DFT results

rev-vdW-DF2 predicts that CH2C(C)NC adsorbed on Co/Si-terminated CoSi(100) has a net Bader charge on the adsorbate of -1.93 e, a work function change on adsorption (one adsorbate per 1.17 nm²) of 0.03 eV and a highest harmonic wavenumber of the adsorbate of 3125 cm-1.
PBEsol on HSE06 geometries gives the nitrogen-hydrogen pair (N_O–H_i) in monoclinic ZrO2 [P21/c] (charge -1, spin 1/2, on the O site with 3 Zr at a mean 2.09 Å, about C1 symmetry, nucleus: Zr with 7 O at 2.05 to 2.30 Å, 5.77 Å from the atom with the most spin) (remark: this charge is never the stable one) a net spin on the atom (in its Voronoi cell) of 0.014 electrons.
DFT-PBEsol gives monoclinic (P21/c) HfO2 with Al on 6.25% of the cation sites and compensating vacancies on 1.56% of the O sites (clamped to the polar phase's (001) plane at -3% biaxial strain, in its own lowest orientation, one quasi-random Hf30Al2O63 cell) (remark: not checked against measurements) a shortest edge of the pseudocubic cell of 4.848 Å, a middle edge of the pseudocubic cell of 5.062 Å and a longest edge of the pseudocubic cell of 5.375 Å.
DFT-r2SCAN predicts that a Zn atom (neighbours O at 1.94, 1.95, 2.05, 2.28 and 2.28 Å; nearest metal Zn at 2.76 Å; 4.37 Å from the defect) at an O vacancy (charge +1; the missing O was bonded to 2 Ga and 1 Zn; nearest metals Ga at 1.6 Å, Zn at 2.6 Å, Ga at 2.7 Å, Ga at 3.1 Å and Zn at 3.2 Å) in amorphous Ga-Zn oxide (Ga:Zn = 1:1) (remark: a learned potential made the glass; this form is never the stable one in HSE06) has a net s spin on the atom (in its PAW sphere) of 0.003 electrons, a net p spin on the atom (in its PAW sphere) of 0.002 electrons and a net d spin on the atom (in its PAW sphere) of 0.001 electrons.
CCSD(T)//ωB97X-D3(BJ) predicts that the reaction RuO2Br(g) + e⁻ → RuOBr⁺(g) + O(g) + 2e⁻ (remark: not checked against measurements; some of this molecule's thresholds have a large triples correction; a ground state's spin is unsure) has a thermochemical threshold energy at 0 K of 14.10 eV.
r2SCAN on PBEsol geometries predicts that randomly placed Al vacancies in AuAl2 [Fm-3m] (5.8 defects per 100 lattice sites, i.e. 9% of the Al sublattice) has a density of states at the Fermi level of 0.32 states/(eV atom).
r2SCAN+rVV10 predicts that a 5-atom copper nucleus on clean TiN(111) (Ti-terminated) (prior to any reaction with the substrate) (remark: this method missed its lab check; a larger cell may hold a lower, longer shape; the program warned about an electronic state; the slab's magnetism may be an artefact) has an energy of the heaped or upright form less the flat-lying form of 1.20 eV.
r2SCAN+rVV10//rev-vdW-DF2 predicts that SiBr3Cl* → SiBr2Cl* + Br* on C49 TiSi2(021) (Si-terminated, a < c < b setting) (remark: not checked against measurements) has a reaction energy (each species adsorbed separately) of -1.48 eV.
HSE06+rVV10 on r2SCAN+rVV10 geometries predicts that one In atom on free-standing monolayer h-BN with a four-atom hole (one N and its three neighbours) whose 6 rim atoms are replaced by O (remark: not checked against measurements) has a barrier to pass through the sheet from where it lands of 0.89 eV.
HSE06 on r2SCAN geometries gives a Ga atom (neighbours O at 1.90, 1.92, 2.04 and 2.05 Å; H at 1.55 Å; nearest metal In at 2.93 Å; 1.55 Å from the defect) at interstitial H (charge -1; as H on metal; nearest metals Ga at 1.5 Å, Zn at 2.7 Å, Ga at 2.8 Å, Ga at 3.0 Å and In at 3.0 Å) in underdense amorphous InGaZnO4 of density 5.24 g/cm³ (remark: such values missed their lab check; a learned potential made the glass; usually not the lowest form at this charge) a quadrupole coupling C_Q of ⁷¹Ga of -40.2 MHz and a field-gradient asymmetry η of 0.35.
DD-PBE0 on HSE06 geometries gives the gold-hydrogen pair (Au_Si–H_i) in c-Si (charge 0, spin 1, about Cs symmetry, nucleus: Si with 1 H at 1.69 Å, 3 Si at 2.33 to 2.35 Å and 1 Au at 2.55 Å, 2.55 Å from the atom with the most spin) (remark: the ground state is unsure; the isotropic part lacks core polarization) an isotropic ²⁹Si hyperfine coupling a of -3.54 MHz and an axial ²⁹Si hyperfine coupling b (A∥ = a + 2b) of -5.68 MHz.
DFT-r2SCAN gives Pca2₁ Hf0.5Zr0.5O2 with 3.12% Ba on cation sites, compensated by vacancies on 1.56% of O sites ((111) growth plane, +1% biaxial strain, disorder represented by a single quasi-random Zr16Hf15BaO63 supercell) (remark: not checked against measurements) a mean static permittivity (at fixed strain) of 25.2, a static permittivity normal to the film (at fixed strain) of 24.3, a mean optical permittivity of 4.84, a static permittivity along the long axis a (at fixed strain) of 21.7, a static permittivity along b (at fixed strain) of 26.8 and a static permittivity along the polar axis c (at fixed strain) of 27.0.
HSE06-D3(BJ) on r2SCAN+rVV10 geometries predicts that an antiparallel bilayer of SnS2 in AbC AcB stacking (at -2% biaxial strain, sites lettered from the bottom, anions in capitals) (remark: not checked against measurements) has an electrostatic potential step (vacuum above minus below) of 1.4 mV.
rev-vdW-DF2 predicts that O absorbed interstitially just under the (0001) surface of Ru (O coverage 5.2 atoms/nm² (3 per cell), most weakly bound atom at its most stable site 2.15–4.3 Å below the surface, the rest staying adsorbed) has a vibrational frequency of O in the fixed host (lowest of three modes) of 604 cm⁻¹, a vibrational frequency of O in the fixed host (middle of three modes) of 606 cm⁻¹ and a vibrational frequency of O in the fixed host (highest of three modes) of 721 cm⁻¹.
DFT-r2SCAN predicts that the sulfur interstitial (S_i) in RuSi [Pm-3m] (most favorable position, S surrounded by 2 Si and 4 Ru atoms) has a shortest S-Si distance of 2.07 Å, a shortest S-Ru distance of 2.20 Å and a distance of S from the nearest ideal Si site of 1.48 Å.
r2SCAN+rVV10 gives a 4-atom Sn cluster on hydroxylated α-Al2O3(0001), with 15.3 bridging OH per nm² (lowest-energy 3D or upright configuration) (remark: may include a change of the surface itself) a shortest Sn-Sn distance within the cluster of 2.77 Å, a shortest distance to a surface O atom of 2.34 Å, a net Bader charge on the cluster of 0.10 e, a net Hirshfeld spin moment on the cluster of 0.0 μB and an adhesion energy against the free cluster frozen in this shape (positive if bound) of 1.59 eV.
harmonic transition-state theory on RPBE//rev-vdW-DF2 predicts that the decomposition of adsorbed SiCl3OC(CH3)(CHC(CH3)(O)) to adsorbed acetylacetonate and adsorbed SiCl3 on the silicon-terminated (111) surface of NiSi2 (acac: acetylacetonate) (remark: a lower, chelated state may have been missed; only an estimate, as no saddle converged) has a log10 of the forward rate constant in s⁻¹ (200 °C) of -1.2, a log10 of the forward rate constant in s⁻¹ (300 °C) of 1.3 and a log10 of the forward rate constant in s⁻¹ (400 °C) of 3.1.
HISS + transition-state theory with a kT/h prefactor gives oxygen atom at a regular site near the amorphous Al2O3/amorphous InGaZnO4 interface (0.2 Å into the amorphous InGaZnO4 from interface 1, total charge +1, reaction: O-H → H on another O, sought towards the channel's middle) (remark: one path at one site in one model; not checked against measurements) a log10 of the zero-point-corrected reverse rate per second (at 125 °C) of 9.8 and a log10 of the zero-point-corrected reverse rate per second (at 400 °C) of 11.3.
r2SCAN+rVV10 predicts that the 5-cation-layer unsupported (110) slab of polar Pmn2_1 HfO2 (hkl in the 3.4 × 5.1 × 3.8 Å cell setting, O → 2 F substitution at a coverage of 2 per 47 Å² on each surface) (remark: not checked against measurements; the k-mesh can miss a band edge) has an ionisation energy (mean of both faces) of 8.73 eV, an electron affinity (mean of both faces) of 4.25 eV and a calculated band gap (counting any surface states) of 4.5 eV.
rev-vdW-DF2 predicts that SiI3 on Mo(110) (remark: this method missed its lab check; some starts fell apart, so it may be short-lived) has a formation energy (against HI(g), SiH4(g) and H2(g)) of -4.64 eV.
r2SCAN-D4/SMD//B3LYP-D4 predicts that the oxidative attack of aqueous HO2⁻ on the Ge–Si bond of the GeH2(SiH3)–SiH3 cluster model of SiGe (1 further explicit water, etchant at 1 mol/L, multistep oxidation) (remark: this method missed its lab check; with so few waters the separated reactants lie too high, so the etchant seems too reactive) has a Gibbs energy of the reactant complex relative to the separated reactants (25 °C) of 25.8 kJ/mol, a Gibbs energy of the first transition state relative to the separated reactants (Si-O forms, 25 °C) of 28.6 kJ/mol, a Gibbs energy of the intermediate relative to the separated reactants (with the bond whole, 25 °C) of -4.4 kJ/mol, a Gibbs energy of the second transition state relative to the separated reactants (Ge-O forms, Ge-Si breaks and O-O breaks, 25 °C) of -2.5 kJ/mol and a Gibbs energy of the product complex relative to the separated reactants (25 °C) of -414.5 kJ/mol.
ωB97M-V//ωB97X-D3(BJ) gives the gas-phase reaction MoOCl(OH)⁻ → MoOCl + OH⁻ (remark: not checked against measurements) a dissociation energy at 0 K of 4.55 eV.
PBEsol + Boltzmann transport with a constant mean free path gives MgAl2Si2 [P-3m1] (after r2SCAN structural relaxation) (remark: not checked against measurements) a transverse orbital magnetoresistance Δρ/ρ (averaged over three axes, with field times mean free path at 100 T nm) of 2.0 %, a transverse orbital magnetoresistance Δρ/ρ (averaged over three axes, with field times mean free path at 1000 T nm) of 76 %, a longitudinal orbital magnetoresistance Δρ/ρ (averaged over three axes, with field times mean free path at 100 T nm) of 0.56 % and a longitudinal orbital magnetoresistance Δρ/ρ (averaged over three axes, with field times mean free path at 1000 T nm) of 9.6 %.
ωB97M-V/SMD//B3LYP-D4 predicts that the second transition state in the aqueous oxidation of the Ge-H bond of Ge(SiH3)2F-H (a cluster model of SiGe) by HO2⁻ (3 further explicit waters, etchant at 1 mol/L, multistep oxidation; at this point: Ge-O forms, H-O forms, Ge-H breaks, O-O breaks and H transfer) (remark: probably too high, as this functional overestimates saddles with a long O-O bond) has a Ge-H Wiberg bond order (bond to the leaving group) of 0.57, an intrinsic atomic orbital charge on the central Ge of 0.67 e and an intrinsic atomic orbital charge on the leaving H of -0.01 e.